DFT results

Calculations on Ba16ZrTi7Se32 in Cm with HSEsol yield a magnetic moment of 0.0 μ_B/atom. Calculations on Ag₈V₇TcF₄₈ in P1̄ with r2SCAN meta-GGA (remark: the magnetic order is undecided) yield a magnetic moment of 0.0 μ_B/atom. Calculations on LiGaSi₂O₆ in C2/c with HSE06 hybrid DFT yield a magnetic moment of 0.0 μ_B/atom. Calculations on Ta3Ga2N in P4132 with r2SCAN meta-GGA yield a magnetic moment of 0.0 μ_B/atom. Calculations on rock-salt TiN with r2SCAN+rVV10 yield a magnetic moment of 0.0 μ_B/atom. Calculations on Ni₅RhIn₃Pb₃ in Pmm2 with r2SCAN meta-GGA yield a magnetic moment of 0.0 μ_B/atom. Calculations on Sr2MgTeO6 in I4/m with r2SCAN+U+rVV10 yield a magnetic moment of 0.0 μ_B/atom. Calculations on Ca₂RuSi₂ in Immm with r2SCAN meta-GGA yield a magnetic moment of 0.0 μ_B/atom.